DFT-PBEsol run on monoclinic Sn3CSi6 (Cm, #8) finished: volume per atom = 21.5 Å3/atom
HSE12s run on rhombohedral ordered YTe0.5Se0.5 (R3m, #160), +0.75% uniaxial deformation along [11-20] finished: volume per atom = 26.3 Å3/atom
DFT-r2SCAN run on trigonal ordered In0.5Ga0.5N (P3m1, #156), -3% uniaxial deformation along [0001] finished: volume per atom = 13.3 Å3/atom
DFT-r2SCAN run on tetragonal Nb5Re (P4/mmm, #123) finished: volume per atom = 17.4 Å3/atom
optPBE-vdW run on orthorhombic BeHg2TeSe2 (Cmc2_1, #36) finished: volume per atom = 27.8 Å3/atom
DFT-r2SCAN run on tetragonal SnSi2 (I4_1/amd, #141), +0.8% (110) biaxial strain finished: volume per atom = 24.8 Å3/atom
DFT-PBEsol run on rhombohedral ordered AlSb0.75As0.25 (R-3m, #166), under an applied pressure of 4.5 GPa finished: volume per atom = 20.6 Å3/atom
DFT (LDA) run on tetragonal MgPtPd2 (P4/mmm, #123), -1% (001) biaxial strain finished: volume per atom = 14.5 Å3/atom
DFT-HSE06 run on tetragonal Fe2Co3Pd (P4mm, #99) (remark: doubtful: the cell isn't fully relaxed) finished: volume per atom = 12.7 Å3/atom
Stillinger-Weber (force field) run on Cd2Zn2S3Te (R3m), -3% biaxial strain in the (0001) plane finished: volume per atom = 23.3 Å3/atom
DFT (LDA) run on Mg2NbPb (C2/m) finished: volume per atom = 19.6 Å3/atom
DFT-PBEsol run on tetragonal lead metatantalate (P4/mmm, #123), +2.25% uniaxial deformation along [001] finished: volume per atom = 13.9 Å3/atom
DFT-PBEsol run on rhombohedral Sn4SSeTe2 (R3m, #160), under an applied pressure of 3 GPa finished: volume per atom = 26.4 Å3/atom
r²SCAN0 run on Cd2Hg2ZnSe5 (R3m), +2.4% biaxial strain in the (10-10) plane finished: volume per atom = 28.1 Å3/atom
HSE12 run on Ti2Au2CuZnAl2 (P-4m2) finished: volume per atom = 15.4 Å3/atom
SCAN+rVV10 run on hexagonal NaTlS2 (P-6m2, #187) finished: volume per atom = 26.7 Å3/atom